F diffusion into the Ir(111) surface, fluorine at 1.7 atoms/nm², surface-to-subsurface, from the lowest-energy surface site to the lowest-energy site 2.15–4.3 Å deep by RPBE on rescaled rev-vdW-DF2 geometries (remark: not checked against measurements; the saddle leads to a state with a displaced host atom) -> overall barrier (without zero-point energy) 6.51 eV
amorphous SiOₓ with x = 1.75 (modelled as Si40O70), reaction Si-Si + HCl → Si-Cl + H-Si of one molecule with one Si-Si bond, at one 2.3 Å bond picked for a low product, with the attacked Si bonded to 3 O and 1 Si, and the leaving Si to 3 O and 1 Si at angles of 110°, 110° and 111° to the bond by PBE0-D3(BJ) on r2SCAN+rVV10 geometries (remark: the glass is a bond-switching model; the highest of 2 saddles) -> theoretical gap of the cell at Γ (at the transition state) 5.51 eV
SnS-type GeSe monolayer, at -1% biaxial strain, in a form that is relaxed from a start with the two planes slid opposite ways, and the metals close together between the chalcogens, on the polar form's lattice by r2SCAN (remark: not checked against measurements; the gap closes away from the polar form, so it's sensitive to the k-mesh) -> energy relative to the polar form -42.98 meV per 4-atom cell
the gas-phase abstraction Ru(EtCp)2 + F → Ru(cyclo[C(CHCH3)CHCHCHCH])(EtCp) + HF by ωB97X-D3(BJ) -> C-H distance (reacting bond in the first reactant) 1.10 Å, C-H Mayer bond order (reacting bond in the first reactant) 0.94, Hirshfeld charge on the Ru in the first reactant 0.30 e, Hirshfeld charge on the C at the reaction site in the first reactant -0.07 e
OsSi [Pm3̄m], unsupported Ø 0.57 nm nanowire with [100] axial orientation, made, wire stoichiometry Os₃Si₃, 6 atoms in the 1D unit cell, temperature 300 K, axial current flow by r2SCAN (remark: not checked against measurements; magnetic here, unlike the bulk, perhaps spuriously; functionals differ widely on its moments; its moments gain little, and may vanish with more k-points) -> ballistic conductance 3.09 G₀, ballistic conductance per cross-sectional area 0.922 ×10¹⁵ S/m², ratio to the bulk's ballistic conductance per area 2.13, ratio to the bulk's conductivity (at the same constant relaxation time) 1.02, share of the ballistic conductance in the majority spin channel 53 %
amorphous 1:4:1 indium-gallium-zinc oxide, Ga atom (bonded to 4 O at 1.81 to 1.88 Å), sample 3, generated by quenching, no defect introduced by LAK on r2SCAN geometries (remark: such values missed their lab check; a learned potential made the glass; the sign means little, as η is near 1) -> quadrupole coupling C_Q of ⁷¹Ga 14.9 MHz
Pt(111) (clean surface), O atom (in C3NiO3; bonded to C; O-C 1.13 Å) of the adsorbed product of the step Ni(CO)4 → Ni(CO)3* + CO*, θ = 0.94 nm⁻² by r2SCAN ΔSCF on r2SCAN+rVV10 geometries (remark: not checked against measurements; the program warned about the relaxation's electronic state; the product may have lower forms) -> initial-state part of the O 1s shift (relative to O bonded to C in gaseous Ni(CO)4, after adding the adsorbate-free surface's work function) 0.59 eV
hexagonal La₂O₃, substitutional Ni on the La site, charge 0, spin 3/2, about C3v symmetry, nucleus: Ni with 4 O at 1.86 to 1.94 Å, part of the defect and with the most spin by HSE06 (remark: transition-metal guests' couplings missed their lab check; much of the isotropic part may be the PAW potential's error; the orbital term is left out, and may be large) -> principal ⁶¹Ni hyperfine value (smallest in size) 35.5 MHz, principal ⁶¹Ni hyperfine value (middle in size) 35.5 MHz, principal ⁶¹Ni hyperfine value (largest in size) 98.6 MHz, core-polarization part of the isotropic ⁶¹Ni hyperfine coupling 65.3 MHz
the reaction Me-amd* → CH3CNCH3* + CH3N* on Al/Cu-terminated η2-CuAl(001) (axes b < c < a), Me-amd: N,N'-dimethylacetamidinate by harmonic transition-state theory on RPBE//rev-vdW-DF2 (remark: a much lower path may exist) -> log10 of the forward rate constant in s⁻¹ (200 °C) -2.9, log10 of the forward rate constant in s⁻¹ (300 °C) -0.2, log10 of the forward rate constant in s⁻¹ (400 °C) 1.8, log10 of the backward rate constant in s⁻¹ (300 °C, per site at unit coverages) 2.0
monoclinic HfO₂, substitutional N on the O site complexed with substitutional N on the O site, O sites with 3 Hf ligands, mean bond length 2.08 Å, and 3 Hf ligands, mean bond length 2.08 Å, net spin moment 1 μB when the charge is +3 and 2 μB when it is +2, metastable geometry at charge +2 by DD-r2SCAN (remark: it has rearranged away from the named sites) -> mass-weighted displacement ΔQ between the charge states (+3/+2) 2.96 amu^½ Å, largest displacement of an atom between the charge states (+3/+2) 0.35 Å
near-interfacial As-centered dangling bond (back-bond atoms: 2 Ga) in Al₂O₃-covered, As-terminated GaAs(001), 0.7 Å into the GaAs from interface 1, the upper As-terminated (001) face of GaAs against Al2O3, total charge 0, reaction: As-H + H′2 → As-H′ + HH′ by r2SCAN (remark: one path at one site in one model; an end point may not be fully relaxed; the path dips below its end; not checked against measurements) -> energy of the final state relative to the neutral passivated site alone and H2 in the gas 0.32 eV
zircon-type ZrSiO₄, O-site vacancy, spin state with total moment 1 μB for defect charge +1 and 0 μB for defect charge 0 by HSE06 (remark: one charge is never the lowest (negative U)) -> transition level above valence band (+1/0) 3.04 eV, transition level below conduction band (+1/0) 3.42 eV
sublimation 1/2 Pb2(hmds)2(OiPr)2(s) → PbC9H25NOSi2(g), 1 formula unit per primitive cell of the P1̄ molecular crystal by r2SCAN+rVV10//rev-vdW-DF2 (remark: the same calculation in rev-vdW-DF2 missed its lab check on differences between like compounds) -> static sublimation energy (no vibrations) 162.3 kJ/mol, sublimation enthalpy at 298 K 158.8 kJ/mol
SiMe4 adsorbed on hydroxylated β-Ga2O3(010), with 5.8 terminal OH and 5.8 bridging OH per nm², coverage 0.73 per nm², intact by RPBE-D3//r2SCAN+rVV10 (remark: not checked against measurements) -> adsorption energy (negative if bound) -0.50 eV
8-formula-unit perovskite BaTiO₃ cell containing 1 La and 1 Li in place of Ba atoms, lowest-energy config. found, stress = 0, SG P4mm, pseudocubic a ≤ b ≤ c by r2SCAN+rVV10 (remark: not checked against measurements) -> lattice constant a 3.937 Å, lattice constant b 3.937 Å, lattice constant c 4.053 Å, volume per formula unit 62.82 Å³, mean bond angle at the anions that join octahedra 171.4 degrees
amorphous Ga-Zn mixed oxide with a molar Ga-to-Zn ratio of 2:1, O atom (bonded to 2 Ga and 1 Zn; 2.88 Å from the defect) at an O vacancy (charge +2; the missing O was bonded to 3 Ga; nearest metals Ga at 1.7 Å, Ga at 1.9 Å, Ga at 2.5 Å, Ga at 3.3 Å and Zn at 3.3 Å) by HSE06 on r2SCAN geometries (remark: such values missed their lab check; a learned potential made the glass; includes a lasting rearrangement of the glass) -> quadrupole coupling C_Q of ¹⁷O 4.89 MHz
the gas-phase dissociative ionization e⁻ + PtCp(OH) → Pt(OH) + Cp⁺ + 2 e⁻ by CCSD(T)//ωB97X-D3(BJ) (remark: not checked against measurements) -> thermochemical threshold energy at 0 K 12.00 eV
7.8 HF nm⁻² on initially bare Si(111) with the (2×2) adatom–rest-atom reconstruction, removal of one surface atom as SiF3(g), lateral cell area of 1.53 nm² by HSE06//r2SCAN+rVV10 (remark: not checked against measurements; a rebuilt layer, which a real surface needn't reach; an upper bound) -> removal energy (at the easiest site found, with any ligands taken from the surface) 2.71 eV
amorphous In-Zn oxide (In:Zn = 1:3), In atom (bonded to 6 O at 2.10 to 2.36 Å), defect-free, quenched sample 7 by LAK on r2SCAN geometries (remark: such values missed their lab check, which had only other elements; a learned potential made the glass) -> quadrupole coupling C_Q of ¹¹⁵In -177 MHz
the reaction Si2H6* → 2 SiH3* on Si-terminated Mo3Si(110) precovered with 3.0 CO per nm², 1.35 nm² cell by harmonic transition-state theory on rev-vdW-DF2 (remark: this method missed its lab check on clean surfaces' barriers) -> log10 of the backward rate constant in s⁻¹ (300 °C, per site at unit coverages) 4.9, log10 of the reaction probability per collision from the gas (300 °C, if the layer doesn't block it) 0.0
gaseous RuO2I2, name: diiododioxoruthenium by binary-encounter-Bethe (BEB) theory on G0W0 levels//ωB97X-D3(BJ) (remark: not checked against measurements) -> peak total electron-impact ionization cross section 18.0 Å², electron energy at the peak of the ionization cross section 68 eV
Sn on Ta's site in amorphous Ta50N32O18, mean over sites by r2SCAN (remark: not checked against measurements; a learned potential made the glass; some hops differ from the host atom's; sites were chosen for an easy hop of the host's atom) -> binding energy to a neighbouring Ta vacancy (positive if they attract) 0.28 eV
superlattice of alternating (001) layers of anatase TiO₂ and SnO₂, alternating 2 and 1 cation layers, stress-free, space group I41/amd, axes of the ideal anatase cell with a ≤ b by LDA (remark: the same calculation in PBEsol on the r2SCAN+rVV10 structure missed its lab check) -> optical permittivity along a 5.86, optical permittivity along b 5.86, optical permittivity along c 5.41
SnSSe (S-Sn-Se from the top) on ZrSe₂ in the AbC BcA stacking, registry given bottom first, anions in caps, strained to a shared lattice constant a by rev-vdW-DF2 (remark: not checked against measurements; sensitive to the choice of valence shells) -> energy relative to AbC AbC stacking 20.80 meV per unit cell, interlayer spacing between the facing atomic planes 3.093 Å
amorphous In-Zn mixed oxide with a molar In-to-Zn ratio of 2:1, O atom (bonded to 4 In; 3.36 Å from the defect) at an O vacancy (charge +2; the missing O was bonded to 3 In; nearest metals In at 2.3 Å, In at 2.7 Å, In at 2.8 Å, Zn at 2.9 Å and Zn at 3.0 Å) by LAK on r2SCAN geometries (remark: such values missed their lab check; a learned potential made the glass; includes a lasting rearrangement of the glass) -> quadrupole coupling C_Q of ¹⁷O 2.49 MHz
the reaction CH3NH2* → CH3NH* + H* on Al-terminated D023-ZrAl3(110) by rev-vdW-DF2 (remark: a stray imaginary mode, so a lower structure may lie near) -> N-H distance in the transition state (breaking bond) 1.56 Å, magnitude of the transition state's imaginary frequency (rigid slab) 944 cm-1, net Bader charge on the adsorbate in the transition state -1.02 e, zero-point correction to the forward barrier -0.27 eV
wurtzite GaN, F interstitial complexed with substitutional Zn on the Ga site, charge -1, spin 1/2, about Cs symmetry, nucleus: Zn with 3 N at 1.95 to 2.02 Å and 1 F at 1.96 Å, part of the defect, 2.91 Å from the atom with the most spin by PBEsol on HSE06 geometries (remark: the isotropic part lacks core polarization) -> isotropic ⁶⁷Zn hyperfine coupling a -0.30 MHz, axial ⁶⁷Zn hyperfine coupling b (A∥ = a + 2b) 0.35 MHz
AlN(0001) with H background coverage around the reaction site, reaction GaCl(g) + NH2* → NH(GaHCl)* (insertion in a surface bond) at a surface Al atom, H-covered to 0.75 monolayer, next to an H-covered Al, 1.00 nm² periodic surface cell by r2SCAN+rVV10 (remark: other bonds change too; the surface rearranged as it relaxed) -> zero-point correction to the reaction energy (from the separated reactants to the product) -0.09 eV
Sn-doped GaSb (F-43m, 2.7×10²⁰ cm⁻³, 1.56% of Ga sites substituted), periodic supercell, dopant charge state q = 0, undoped r2SCAN+rVV10 cell parameters, site point group -43m by r2SCAN (remark: not checked against measurements) -> mean nearest-neighbor distance of Sn 2.802 Å, displacement of Sn from the lattice site 0.00 Å, mean nearest-neighbor distance of the replaced atom in the undoped host 2.643 Å
diffusion of the pair of substitutional P and a vacancy on Rh sites along the Σ5 (310)[001] symmetric tilt grain boundary in CsCl-type RhAl by r2SCAN (remark: not checked against measurements) -> segregation energy from the same defect in bulk RhAl (negative if bound) -2.87 eV
Si₀.₅Ge₀.₅(100)-(2×1) surface, each dimer atom capped by one H, etch step H2O2(g) → H2O (near the surface, with no covalent bond to it) + O (on the site's own Ge and its neighbour Si), with the surface's Ge-Si (the named bond) parted (the first reaction of H2O2 near the Ge-Si dimer bond of (*Si)2(*SiH)GeH), near the site: one Si atom starts bonded to H at 1.49, Ge at 2.38, Ge at 2.39, Ge at 2.44 Å, 1.22 nm² cell by HSE06-D3(BJ)//r2SCAN+rVV10 (remark: not checked against measurements; one random arrangement of the alloy) -> adsorption energy before reaction (negative if bound) -0.22 eV, reaction energy (from the separated reactants to the product) -4.58 eV
amorphous In-Ga mixed oxide with a molar In-to-Ga ratio of 1:2, Ga atom (bonded to 4 O; 2.59 Å from the defect) at interstitial H (charge -1; as H on metal; nearest metals Ga at 1.6 Å, Ga at 2.2 Å, Ga at 2.6 Å, In at 2.8 Å and Ga at 3.1 Å) by r2SCAN (remark: not checked against measurements; a learned potential made the glass; usually not the lowest form at this charge; without the cell's charged background, about 0.2 eV higher per unit of positive charge; with the core hole its sign may differ) -> initial-state Ga 1s binding-energy shift (relative to its element's mean in the defect-free film) 0.20 eV, initial-state Ga 1s binding-energy shift (relative to the same atom without the defect) 0.04 eV